Calculated properties

crystal	symmetry	functional	remark	energy of mixing from WO3 and MoO3 in the P-421m structure [meV/atom]
ordered Mo₀.₇₅W₀.₂₅O₃	Cm, no. 8	DFT (r2SCAN)	doubtful: the cell and its end members may not have kept one structure	1.980